Calculated properties

HSE predicts that In2Al2AsSb3(010) surface (P1) (thickness t = 4.4 Å) has an average nearest-neighbor distance ⟨d_NN⟩ of 2.571 angstrom, a film thickness t from the outermost nuclear positions of 3.091 angstrom and a minimum interatomic distance of 2.395 angstrom.

HSE gives Cs2TiClBr5(100) surface (I4mm) (thickness t = 14.9 Å) an average nearest-neighbor distance ⟨d_NN⟩ of 2.740 angstrom, a film thickness t from the outermost nuclear positions of 14.99 angstrom and a minimum interatomic distance of 2.318 angstrom.

GGA-PBEsol gives a (110) film of Hf2Au3Cu (about 7 Å thick, with Hg for the outermost Au) an average nearest-neighbor distance ⟨d_NN⟩ of 2.769 angstrom, a thickness t measured between outermost atomic centres of 5.872 angstrom and a nearest-neighbor distance between a substituted site and the rest of the film of 2.773 angstrom.

r²SCAN gives Y2RhSi2(100) surface (P4/mbm) (thickness t = 9.7 Å) an average nearest-neighbor distance ⟨d_NN⟩ of 2.673 angstrom, a film thickness t from the outermost nuclear positions of 8.748 angstrom and a minimum interatomic distance of 2.460 angstrom.

GGA-PBEsol gives InBi(100) surface (P4/nmm) (thickness t = 9.8 Å) an average nearest-neighbor distance ⟨d_NN⟩ of 3.116 angstrom, a film thickness t from the outermost nuclear positions of 7.210 angstrom and a minimum interatomic distance of 3.110 angstrom.

r²SCAN gives ScAgCuIn(110) surface (F-43m) (thickness t = 13.8 Å) an average nearest-neighbor distance ⟨d_NN⟩ of 2.808 angstrom, a film thickness t from the outermost nuclear positions of 11.81 angstrom and a minimum interatomic distance of 2.730 angstrom.

r²SCAN predicts that VO2(110) surface (Cmcm) (thickness t = 14.0 Å) has an average nearest-neighbor distance ⟨d_NN⟩ of 1.736 angstrom, a film thickness t from the outermost nuclear positions of 12.31 angstrom and a minimum interatomic distance of 1.656 angstrom.

r²SCAN predicts that MgLaSn(100) surface (P4/nmm) (thickness t = 9.2 Å) has an average nearest-neighbor distance ⟨d_NN⟩ of 3.048 angstrom, a film thickness t from the outermost nuclear positions of 7.454 angstrom and a minimum interatomic distance of 2.868 angstrom.

GGA-PBEsol predicts that a slab cut parallel to the (010) plane of ScHfAu4 (~9 Å slab cut parallel to {100} of the tetragonal parent structure, with Ag occupying the outermost Au sites) has an average nearest-neighbor distance ⟨d_NN⟩ of 2.749 angstrom, a thickness t measured between outermost atomic centres of 7.192 angstrom and a nearest-neighbor distance between a substituted site and the rest of the film of 2.808 angstrom.

HSE gives AlHfNbO6(100) surface (P42nm) (thickness t = 4.7 Å) an average nearest-neighbor distance ⟨d_NN⟩ of 1.837 angstrom, a film thickness t from the outermost nuclear positions of 4.488 angstrom and a minimum interatomic distance of 1.773 angstrom.

HSE gives CdZn2S3(100) surface (Imm2) (thickness t = 9.7 Å) an average nearest-neighbor distance ⟨d_NN⟩ of 2.338 angstrom, a film thickness t from the outermost nuclear positions of 8.262 angstrom and a minimum interatomic distance of 2.263 angstrom.

r²SCAN predicts that LaCuNiGe2(100) surface (P4/nmm) (thickness t = 6.3 Å) has an average nearest-neighbor distance ⟨d_NN⟩ of 2.526 angstrom, a film thickness t from the outermost nuclear positions of 4.486 angstrom and a minimum interatomic distance of 2.318 angstrom.